At the r2SCAN+rVV10//rev-vdW-DF2 level, the reaction Ru(CH3C(CH2)C(CH2)CH2)* → Ru* + CH3C(CH2)C(CH2)CH2* on Ru/Si-terminated CsCl-type RuSi(110) (remark: this method puts whole depositions too far uphill) shows a reaction energy (each species adsorbed separately) of 1.26 eV.
According to rev-vdW-DF2//r2SCAN+rVV10, the reaction SiMe3(NMe2) → SiMe3* + NMe2* (SiMe3(NMe2) = (dimethylamino)trimethylsilane) on amorphous Al2O3 slab terminated by 7.2 F per nm² (1.11 nm² surface unit cell) (remark: not checked against measurements; a product has no bond to the surface, and might desorb; one patch of a glass that a learned potential made; the slab has a lower form) has a reaction energy (from the separated reactants to the adsorbed products) of -0.77 eV.
At the optB88-vdW//r2SCAN+rVV10 level, the reaction [C6H17N2Si]* + Mo(CO)6 → [C6H17N2Si]Mo(CO)5* + CO at a full inhibitor layer of bis(dimethylamino)dimethylsilane (bound by SiMe2(NMe2)2 → SiC6H17N2* + ½ H2; 2.0 per nm²) on bare (110) face of molybdenum (1.54 nm² surface unit cell) (remark: not checked against measurements; other bonds change too) shows a reaction energy (from the separated reactants to the adsorbed products) of 0.06 eV and a reaction energy (from the separated reactants to the separated products) of 0.29 eV.
At the optB88-vdW//r2SCAN+rVV10 level, the reaction [CH3O]* + Mo(PhEt)2 → [CH3O]Mo(PhEt)* + PhEt (Mo(PhEt)2 = bis(ethylbenzene)molybdenum) at a full inhibitor layer of trimethoxy(propyl)silane (bound by Si(nPr)(OMe)3 → SiC5H13O2* + CH3O*; 1.7 per nm²), less one molecule per cell, on bare TiN(100) (1.78 nm² cell) (remark: not checked against measurements; its electronic state is in doubt) shows a reaction energy (from the separated reactants to the adsorbed products) of -1.65 eV and a reaction energy (from the separated reactants to the separated products) of -0.81 eV.
According to rev-vdW-DF2, the elementary step *NH → *H + *N on the Si-terminated (110) surface of Mo5Si3 (remark: not checked against measurements) has a reaction energy (each species adsorbed separately) of 0.24 eV.
At the optB88-vdW//r2SCAN+rVV10 level, the reaction [C6H5S]* + HfCl4 → Cl* + [C6H5S]HfCl3 at a full inhibitor layer of benzenethiol (bound by PhSH + NH2* → C6H5S* + NH3; 3.4 per nm²), less one molecule per cell, on amorphous Si3N4 with 4.3 NH2 and 4.3 NH per nm² (1.16 nm² cell) (remark: not checked against measurements; its edge-sharing tetrahedra may be unusually reactive; one patch of a glass that a learned potential made; the slab has a lower form) shows a reaction energy (from the separated reactants to the adsorbed products) of -0.91 eV and a reaction energy (from the separated reactants to the separated products) of 0.73 eV.
At the r2SCAN+rVV10 level, the reaction [C2H3O2]* + HfCp2Me2 → Me* + [C2H3O2]Hf(C5H5)2Me (HfCp2Me2 = bis(cyclopentadienyl)dimethylhafnium) at a full inhibitor layer of acetic acid (bound by AcOH + OH* → C2H3O2* + H2O; 3.4 per nm²), less one molecule per cell, on amorphous SiO2 film surface with an areal OH density of 4.1/nm² (1.45 nm² surface unit cell) (remark: not checked against measurements; one patch of a glass that a learned potential made; the slab has a lower form) shows a reaction energy (from the separated reactants to the adsorbed products) of -1.88 eV and a reaction energy (from the separated reactants to the separated products) of -0.86 eV.
At the r2SCAN+rVV10//rev-vdW-DF2 level, the reaction HCHO* → CH2* + O* on Ni-terminated δ-Ni2Si(100) (axes b < a < c) (remark: not checked against measurements) shows a reaction energy (each species adsorbed separately) of -0.64 eV.
At the RPBE//rev-vdW-DF2 level, the dissociation of adsorbed SiHBr2 into adsorbed SiHBr and adsorbed Br on the Si-terminated (021) surface of C49-TiSi2 (indexed with a < c < b) (remark: not checked against measurements) shows a reaction energy (each species adsorbed separately) of -0.52 eV.
At the HSE06-D3(BJ)//r2SCAN+rVV10 level, the reaction Si-H* + Ru(EtCp)2 → Si-Ru(EtCp)* + EtCpH (Ru(EtCp)2 = bis(ethylcyclopentadienyl)ruthenium) on H-terminated 4H-SiC(0001) (one H per surface Si atom) (0.98 nm² surface unit cell) (remark: not checked against measurements; on the hexagonally stacked one of this polytype's two terraces; the gaseous product is hardly bound there) shows a reaction energy (from the separated reactants to the adsorbed products) of 2.70 eV.
According to optB88-vdW//rev-vdW-DF2, the reaction Mo((CH3)3CN)2(N(CH3)2)(NH2)* → Mo((CH3)3CN)2(HN(CH3)2)(NH)* on Mo/N-terminated β-Mo2N(001) (remark: this method puts whole depositions too far uphill) has a reaction energy (each species adsorbed separately) of 1.54 eV.
At the RPBE//rev-vdW-DF2 level, CH2C* dissociation into CH2* and C* on Ir(111) (remark: not checked against measurements) shows a reaction energy (each species adsorbed separately) of 0.77 eV.
According to optB88-vdW//r2SCAN+rVV10, the reaction AcOH → C2H3O2* + H* (by C-H scission; AcOH = acetic acid) on bare (111) face of platinum (1.07 nm² surface unit cell) (remark: not checked against measurements; its electronic state is in doubt) has a reaction energy (from the separated reactants to the adsorbed products, with the surface annealed) of -0.54 eV.
According to RPBE//rev-vdW-DF2, the reaction CH* → C* + H* on Si-terminated tetragonal WSi2(112) (remark: not checked against measurements; the surface itself rearranges) has a reaction energy (each species adsorbed separately) of 0.80 eV.
At the RPBE//rev-vdW-DF2 level, the elementary step AlHI2* + * → AlHI* + I* on Al3Ti(110) with Al termination (remark: this method puts whole depositions too far uphill) shows a reaction energy (each species adsorbed separately) of 0.16 eV.
At the RPBE//rev-vdW-DF2 level, the loss of one N(CH3)2 ligand from Al(N(CH3)2)2(Cp)* to give Al(N(CH3)2)(Cp)* and N(CH3)2* on the Al/Co termination of CoAl(110) (remark: this method puts whole depositions too far uphill; the program warned about an electronic state) shows a reaction energy (each species adsorbed separately) of -0.17 eV.